Computed values

MgCd2CuO4 [Cmmm] / PBEsol+U / net magnetization: 0.12 Bohr magnetons per atom
MnFe2PtCo2 [P2/m, #10] / r2SCAN / net magnetization: 2.38 Bohr magnetons per atom
Fe6GaGe [Fm-3m, #225] / r2SCAN / net magnetization: 1.86 Bohr magnetons per atom
BaAu2VSe4 (010) surface [I222, #23], 7.8 Å thin film / PBEsol / net magnetization: 0.12 Bohr magnetons per atom